Formula  Symmetry  Theory  Remark  Highest Γ-point phonon frequency [cm-1]
tetragonal Ni4PdAl3  P4/mmm, #123  PET-OMat-S (machine-learned potential)  without LO-TO splitting  405
monoclinic Sr2MgO2I2  C2/m, #12  MACE-MPA-0 (machine-learned potential)  without LO-TO splitting  621